Al2SnS4 (space group I4)
functional: r2SCAN meta-GGA
shear modulus: 22 GPa
Young's modulus: 52 GPa

HfTi2GeN (space group Cmcm)
functional: r2SCAN meta-GGA
shear modulus: 109 GPa
Young's modulus: 272 GPa

Li7Nb8O24 (space group P1)
functional: r2SCAN meta-GGA
shear modulus: 65 GPa
Young's modulus: 162 GPa

Ge31Si (space group P3m1)
functional: r2SCAN meta-GGA
shear modulus: 56 GPa
Young's modulus: 133 GPa

LiLuF4 (space group Pnma)
functional: r2SCAN meta-GGA
shear modulus: 40 GPa
Young's modulus: 93 GPa

AlGeS (space group R-3m)
functional: r2SCAN+D4
shear modulus: 25 GPa
Young's modulus: 62 GPa

NaMgBr3 (space group Pnma)
functional: r2SCAN meta-GGA
shear modulus: 15 GPa
Young's modulus: 39 GPa

Al4B9 (space group R-3m)
functional: r2SCAN meta-GGA
shear modulus: 124 GPa
Young's modulus: 307 GPa

Gd3Si2B2 (space group Immm)
functional: r2SCAN meta-GGA
shear modulus: 83 GPa
Young's modulus: 197 GPa

Ta2N (space group Pnnm)
functional: r2SCAN meta-GGA
shear modulus: 144 GPa
Young's modulus: 372 GPa
observed: Ta2N (P63/mmc): Young's modulus = 400 GPa (film, vacuum annealed at 600 C, on sapphire, nanoindentation)

ZnGa12O19 (space group R-3)
functional: r2SCAN meta-GGA
shear modulus: 81 GPa
Young's modulus: 213 GPa

Pt2SnSb2Te (space group P21)
functional: r2SCAN+rVV10
shear modulus: 68 GPa
Young's modulus: 171 GPa

MoF3 (space group R-3c)
functional: r2SCAN+U
shear modulus: 20 GPa
Young's modulus: 48 GPa

D022 TaNi3
functional: DFT (PBEsol)
shear modulus: 106 GPa
Young's modulus: 278 GPa

Zn4BeO5 (space group I-4)
functional: r2SCAN meta-GGA
shear modulus: 57 GPa
Young's modulus: 153 GPa

LiAgSb2Se4 (space group P21/m)
functional: r2SCAN meta-GGA
shear modulus: 11 GPa
Young's modulus: 30 GPa

Lu2ZnS4 (space group P3m1)
functional: r2SCAN+rVV10
shear modulus: 35 GPa
Young's modulus: 92 GPa

Fe3Rh2Ir3 (space group P4/mmm)
functional: r2SCAN meta-GGA
shear modulus: 124 GPa
Young's modulus: 321 GPa

TlBa2BiTi4O12 (space group Amm2)
functional: r2SCAN meta-GGA
shear modulus: 43 GPa
Young's modulus: 107 GPa

KNaTaWO6 (space group R3m)
functional: r2SCAN meta-GGA
shear modulus: 125 GPa
Young's modulus: 315 GPa

Tl2Hg5Te8 (space group I-4m2)
functional: r2SCAN+rVV10
shear modulus: 12 GPa
Young's modulus: 32 GPa

PaTcGe (space group P-62m)
functional: r2SCAN meta-GGA
shear modulus: 57 GPa
Young's modulus: 153 GPa

Tl2TiO3 (space group Pnma)
functional: r2SCAN+U
shear modulus: 15 GPa
Young's modulus: 37 GPa

CuSi2BAs4 (space group I-42m)
functional: r2SCAN meta-GGA
shear modulus: 67 GPa
Young's modulus: 163 GPa